Simulation summary

With r2SCAN+rVV10, we obtain for Hf(NEt2)4 adsorbed on Si(100)-(2×1), with one Cl on each dimer atom (0.42 intact molecules per nm²) (remark: the gap nearly closes, so it's sensitive to the cell and method) a shortest nonbonded distance from adsorbate H to surface Cl of 2.78 Å.